First-principles data

* Mg$_{3}$BeTeS$_{3}$ (R3m): r2SCAN meta-GGA lowest q = 0 optical phonon frequency ν$_{opt}$ (minus sign if imaginary) 98.27 1/cm